{"compound": "pseudowollastonite-type strontium metasilicate", "method": "r²SCAN", "density ρ [g/cm3]": 3.65, "signed distance to the hull of all other phases (positive above) [meV/atom]": -57, "E_coh [eV atom⁻¹]": 6.27, "observed": "density = 3.65 g/cm³ (monoclinic)"}